First-principles data

Task: estimate the DFT (LDA) result for ordered GeSe$_{0.5}$Te$_{0.5}$ (space group P4/mmm) (pressurized to 0.5 GPa).
Answer: calculated band gap 0.00 eV